We ran rev-vdW-DF2 on GaMe3 adsorbed on bare NiSi(010), in the setting Pnma, whose b is the shortest axis (undissociated, 0.89 molecules/nm²) (remark: not checked against measurements; may include a relaxation of the slab itself; the thin slab distorts; the surface is metastable, as it has a lower form; at best metastable, as a reacted form is lower in r2SCAN+rVV10) and found that its electronic adsorption energy ΔE_ads, exothermic negative is -0.89 eV. We ran r2SCAN+rVV10//rev-vdW-DF2 on C₂H₂ adsorbed on the Al/Sc termination of Al₃Sc(111) (remark: the same calculation in rev-vdW-DF2 missed its lab check) and found that its adsorbate binding energy (negative = attractive) is -2.52 eV and its E_f (vs. CH₄(g), H₂(g)) is 2.39 eV.